crystal, case, method, remark, result
bare Rh(111), "reaction MoO2Cl2 → MoOCl2* + O* at a full inhibitor layer of (dimethylamino)trimethylsilane (bound by SiMe3(NMe2) → SiC5H14N* + ½ H2; 2.0 per nm²), 0.99 nm² cell", r²SCAN+rVV10, "r2SCAN+rVV10's magnetism here may be an artefact; the inhibitors move aside, over an unknown barrier", transition-state Mo–O distance (reacting atoms) 2.86 angstrom; transition-state O–Rh distance (reacting atoms) 1.97 angstrom
amorphous Al2O3 with 7.2 OH per nm², "reaction Mo(CO)6 → Mo(CO)5* + CO at a full inhibitor layer of trimethoxy(phenyl)silane (bound by SiPh(OMe)3 + H* → SiC8H11O2* + CH4O; 1.8 per nm²), less one molecule per cell,, 1.11 nm² cell", r²SCAN+rVV10, one patch of a glass that a learned potential made; the slab has a lower form, transition-state Mo–O distance (reacting atoms) 2.63 angstrom; transition-state Mo–C distance (reacting atoms) 2.75 angstrom
OH-terminated a-WO3 (4.1 OH/nm²) as a model for tungsten native oxide, "reaction MoCl5 → MoCl4* + Cl* at a full inhibitor layer of 3-hexyne (bound by hexyne + H* → C6H11*; 2.7 per nm²), less one molecule per cell,, 1.46 nm² surface unit cell", r²SCAN+rVV10, one patch of a glass that a learned potential made, transition-state Mo–O distance (reacting atoms) 2.86 angstrom; transition-state Cl–W distance (reacting atoms) 4.99 angstrom; transition-state Mo–Cl distance (reacting atoms) 2.30 angstrom; transition-state O–W distance (reacting atoms) 1.72 angstrom
OH-terminated amorphous SiO2 (4.1 OH nm⁻²), "reaction Mo(MeCp)(CO)2(NO) → Mo(MeCp)(CO)(NO)* + CO (Mo(MeCp)(CO)2(NO) = dicarbonyl(methylcyclopentadienyl)(nitrosyl)molybdenum) at a full inhibitor layer of (dimethylamino)trimethylsilane (bound by SiMe3(NMe2) + H* → SiC3H9* + C2H7N; 2.8 per nm²), less one molecule per cell,, 1.45 nm² surface unit cell", r²SCAN+rVV10, an unconfirmed saddle; one patch of a glass that a learned potential made; the slab has a lower form, transition-state Mo–O distance (reacting atoms) 2.53 angstrom; transition-state Mo–C distance (reacting atoms) 2.96 angstrom
bare W(110), "reaction [C6H5O]* + MoCl5 → Cl* + [C6H5O]MoCl4* at a full inhibitor layer of phenol (bound by phenol → C6H5O* + ½ H2; 2.7 per nm²), 1.48 nm² cell", r²SCAN+rVV10, -, transition-state Mo–O distance (reacting atoms) 2.83 angstrom; transition-state Mo–Cl distance (reacting atoms) 2.62 angstrom; transition-state Cl–W distance (reacting atoms) 3.18 angstrom
bare NiSi(010) slab cut from the Pnma cell with b as its shortest edge, "reaction MoO2Cl2 → MoOCl2* + O* at a full inhibitor layer of aniline (bound by aniline → C6H6N* + H*; 2.7 per nm²), less one molecule per cell,, 1.13 nm² surface unit cell", r²SCAN+rVV10, the slab has a lower form, transition-state Mo–O distance (reacting atoms) 2.33 angstrom; transition-state O–Si distance (reacting atoms) 1.71 angstrom
amorphous Si3N4 surface with 4.3 NH2 nm⁻² and 4.3 NH nm⁻², "reaction [C7H5O2]* + MoO2Cl2 → Cl* + [C7H5O2]MoO2Cl at a full inhibitor layer of benzoic acid (bound by PhCOOH + NH2* → C7H5O2* + NH3; 4.3 per nm²), less one molecule per cell,, 1.16 nm² surface unit cell", r²SCAN+rVV10, an unconfirmed saddle; one patch of a glass that a learned potential made; the slab has a lower form, transition-state Mo–O distance (reacting atoms) 2.05 angstrom; transition-state Cl–Si distance (reacting atoms) 2.13 angstrom; transition-state Mo–Cl distance (reacting atoms) 4.31 angstrom; transition-state O–Si distance (reacting atoms) 3.86 angstrom
a-MoO3 surface (4.1 OH nm⁻²) representing the native oxide of molybdenum, "reaction [C2H3O2]* + MoCl5 → Cl* + [C2H3O2]MoCl4* at a full inhibitor layer of acetic acid (bound by AcOH + OH* → C2H3O2* + H2O; 4.1 per nm²), less one molecule per cell,, 1.46 nm² surface unit cell", r²SCAN+rVV10, an unconfirmed saddle; one patch of a glass that a learned potential made; the reference layer relaxed to a lower form, shorter forming-or-breaking Mo-O distance at the TS 2.32 angstrom; longer forming-or-breaking Mo-O distance at the TS 2.45 angstrom; shorter forming-or-breaking Cl-Mo distance at the TS 2.45 angstrom; longer forming-or-breaking Cl-Mo distance at the TS 2.83 angstrom